DFT results

The (100) surface of RhSe2Cl7 (P21/c) was studied in r²SCAN+rVV10, where its surface energy σ equals 0.13 J m⁻².
Within r2SCAN meta-GGA, the (001) facet of monoclinic Pt9Tb2Ge3 (C2/c, No. 15) is found to have a surface energy σ of 1.40 J m⁻².